Computed values

According to HSE06 ΔSCF on r2SCAN geometries, Be on Al's site next to Si on Al's site in zinc-blende AlAs (space group F-43m) (charge 0, atom: Be with 4 As at 2.29 to 2.35 Å, part of the defect) (remark: such values missed their lab check, which had only other elements; one k-point can split like atoms by about 0.3 eV) has a Be 1s XPS chemical shift vs. Be on the Al site (q = -1) of 0.37 eV.